Calculated properties

r²SCAN+U gives orthorhombic MgZnMoO<sub>4</sub> in Imma, no. 74 an electron m* (∥ b) of 3.3 mₑ, an electron effective mass along c of 4.9 mₑ and an electron effective mass m<sub>e</sub>* along the a direction of 13 mₑ. r²SCAN+U gives triclinic Ba<sub>2</sub>CeWO<sub>6</sub> in P-1, no. 2 an electron effective mass at 11° from [1−10] of 0.64 mₑ, an electron effective mass at 11° from [110] of 0.71 mₑ and a m<sub>e</sub>* (⊥ ab) of 6.7 mₑ. r2SCAN predicts that Na2PaUO6 in P21/c has a conduction-band effective mass at 10° from the normal to the (001) plane of 4.5 mₑ, an electron effective mass at 10° from the a axis of 5.5 mₑ and an electron m* (∥ b) of 5.5 mₑ. r²SCAN+rVV10 gives trigonal SnS in P3m1, no. 156 an ab-plane effective electron mass of 0.36 mₑ and an electron effective mass along c of 0.50 mₑ. As measured, SnS (Pnma) has an electron mass of 0.45 m_e (density-of-states, approximate). r²SCAN+rVV10 gives monoclinic C<sub>6</sub>H<sub>4</sub>CuN<sub>4</sub>O<sub>2</sub> in P2<sub>1</sub>/c, no. 14 an electron effective mass at 10° from the a axis of 27 mₑ. r²SCAN+rVV10 predicts that CsAgCu2Cl4 in I222 has an electron effective mass m<sub>e</sub>* along the a direction of 0.48 mₑ, an electron m* (∥ b) of 0.66 mₑ and an electron effective mass along c of 0.71 mₑ. r2SCAN gives Rb3Sr2NpO6 in C2/m an electron effective mass m<sub>e</sub>* along the a direction of 7.0 mₑ and an electron m* (∥ b) of 15 mₑ. r²SCAN+U predicts that tetragonal MnSnO<sub>4</sub> in I4<sub>1</sub>md, no. 109 has an ab-plane effective electron mass of 0.73 mₑ and an electron effective mass along c of 8.4 mₑ. r²SCAN+rVV10 gives orthorhombic RbBeCl<sub>3</sub> in Cmc2<sub>1</sub>, no. 36 an electron m* (∥ b) of 0.39 mₑ, an electron effective mass m<sub>e</sub>* along the a direction of 0.47 mₑ and an electron effective mass along c of 0.51 mₑ. r²SCAN+U predicts that triclinic FeSc<sub>2</sub>VO<sub>6</sub> in P1, no. 1 has an electron effective mass at 2° from [10−1] of 16 mₑ and a conduction-band effective mass at 16° to the b direction of 36 mₑ. r²SCAN+rVV10 predicts that monoclinic Bi<sub>2</sub>Sn<sub>3</sub>S<sub>6</sub> in C2/m, no. 12 has an electron m* (∥ b) of 0.17 mₑ, an electron effective mass at 12° from the normal to the bc plane of 0.19 mₑ and a m<sub>e</sub>* at 12° from c of 1.5 mₑ. r²SCAN+rVV10 predicts that tetragonal PaBr<sub>4</sub> in I4<sub>1</sub>/amd, no. 141 has an ab-plane effective electron mass of 11 mₑ and an electron effective mass along c of 35 mₑ.